compound  system  method  remark  thermochemical reaction threshold ΔE(0 K) [eV]
H⁻ formation from gaseous GaH2(PH3) by electron-induced ion-pair dissociation, leaving GaH(PH3)⁺  -  PBE0-D3(BJ)//ωB97X-D3(BJ)  not checked against measurements  8.56
the gas-phase dissociative electron attachment e⁻ + RuBr2(CO)3 → RuBr(CO)3 + Br⁻  -  B2GP-PLYP-D3(BJ)//ωB97X-D3(BJ)  not checked against measurements  -0.62
the gas-phase ion-pair formation e⁻ + InH2(NH3) → InH(NH3)⁺ + H⁻ + e⁻  -  B2GP-PLYP-D3(BJ)//ωB97X-D3(BJ)  not checked against measurements  7.91
gas-phase dissociative ionization e⁻ + GeMe3(SiH3) → GeMe2(SiH3) + CH3⁺ + 2 e⁻  -  PBE0-D3(BJ)//ωB97X-D3(BJ)  not checked against measurements  13.19
the gas-phase dissociative ionization e⁻ + Ti(OiPr) → Ti⁺ + OiPr + 2 e⁻  -  r²SCAN-D4//ωB97X-D3(BJ)  not checked against measurements; a ground state's spin is unsure  10.74
gas-phase dissociative ionization e⁻ + Hdmap → dmap + H⁺ + 2 e⁻  parent molecule: 1-dimethylamino-2-propanol, dmap: 1-dimethylamino-2-propoxyl radical  B2GP-PLYP-D3(BJ)//ωB97X-D3(BJ)  this method's mean absolute error is over its lab check's limit  18.04
Cl⁻ formation from gaseous HfCl3I by electron-induced ion-pair dissociation, leaving HfCl2I⁺  -  PBE0-D3(BJ)//ωB97X-D3(BJ)  not checked against measurements  9.23
dissociative electron ionisation of an isolated TaH5 molecule giving neutral TaH4, H⁺ and 2 outgoing electrons  -  CCSD(T)//ωB97X-D3(BJ)  not checked against measurements  16.28
the gas-phase ion-pair formation e⁻ + InClI → InI⁺ + Cl⁻ + e⁻  -  r²SCAN-D4//ωB97X-D3(BJ)  not checked against measurements  7.36
gas-phase dissociative ionization e⁻ + BMe2 → BMe + CH3⁺ + 2 e⁻  -  ωB97M-V//ωB97X-D3(BJ)  not checked against measurements  12.85
gas-phase dissociative electron attachment e⁻ + HfMeCl → HfMe + Cl⁻  -  CCSD(T)//ωB97X-D3(BJ)  not checked against measurements; spin-contaminated  1.61
gas-phase dissociative ionization e⁻ + Ga(NMe3) → Ga + NMe3⁺ + 2 e⁻  -  r²SCAN-D4//ωB97X-D3(BJ)  not checked against measurements  8.05
the gas-phase dissociative electron attachment e⁻ + Si2H5(NiPr2) → SiH3SiHN(CH(CH3)2)2 + H⁻  parent molecule: (diisopropylamino)disilane  CCSD(T)//ωB97X-D3(BJ)  not checked against measurements  2.90
ion-pair production in the gas phase (e + Ir(NH2)3 → Ir(NH2)2⁺ + NH2⁻ + e)  -  ωB97M-V//ωB97X-D3(BJ)  not checked against measurements; a ground state's spin is unsure  10.68
gas-phase ion-pair formation e⁻ + GeH3(OSiMe3) → GeH2(OSiMe3)⁺ + H⁻ + e⁻  -  ωB97M-V//ωB97X-D3(BJ)  not checked against measurements  9.72
Cl⁻ production by DEA to gas-phase AlCl3 with AlCl2 as the neutral fragment  -  r²SCAN-D4//ωB97X-D3(BJ)  not checked against measurements  1.29
the gas-phase ion-pair formation e⁻ + CoOCl → CoCl⁺ + O⁻ + e⁻  -  ωB97M-V//ωB97X-D3(BJ)  not checked against measurements; unsure, as CCSD(T) disagrees  11.14
the gas-phase dissociative electron attachment e⁻ + CH2=C=CH2 → CH2C≡CH⁻ + H  parent molecule: allene  CCSD(T)//ωB97X-D3(BJ)  not checked against measurements  2.94
EI fragmentation ZnF(OH) + e⁻ → [OH]⁺ + ZnF + 2e⁻ (gas phase)  -  CCSD(T)//ωB97X-D3(BJ)  not checked against measurements  17.19
gas-phase electron-impact dissociative ionization e + Pt(CO)4 → Pt(CO)3⁺ + CO + 2e  -  ωB97M-V//ωB97X-D3(BJ)  not checked against measurements; far from the other functionals  8.98
the gas-phase ion-pair formation e⁻ + CH2FI → CH2I⁺ + F⁻ + e⁻  -  B2GP-PLYP-D3(BJ)//ωB97X-D3(BJ)  not checked against measurements  9.47
the gas-phase dissociative electron attachment e⁻ + Al(dmae) → Al⁻ + dmae  dmae: 2-dimethylaminoethoxo  CCSD(T)//ωB97X-D3(BJ)  not checked against measurements  4.96
gas-phase dissociative electron attachment e⁻ + SiMe(vinyl) → Si(vinyl) + CH3⁻  -  CCSD(T)//ωB97X-D3(BJ)  not checked against measurements  3.10
process e⁻ + SnCl3(OCH2CF3) → SnCl3⁻ + OCH2CF3 (DEA, gas phase)  -  PBE0-D3(BJ)//ωB97X-D3(BJ)  not checked against measurements  -1.07